Computed values

At the DD-PBE0 on HSE06 geometries level, the complex formed by Si-site Al and a C interstitial in 4H-silicon carbide (4H polytype, charge 0, spin 1/2, on the quasi-cubic site of Si, about Cs symmetry, nucleus: Si with 4 C at 1.85 to 1.90 Å, 4.54 Å from the atom with the most spin, mean of 2 alike) (remark: rough, as it's sensitive to the k-mesh; the isotropic part lacks core polarization) shows an isotropic ²⁹Si hyperfine coupling a of -13.1 MHz and an axial ²⁹Si hyperfine coupling b (A∥ = a + 2b) of -0.92 MHz.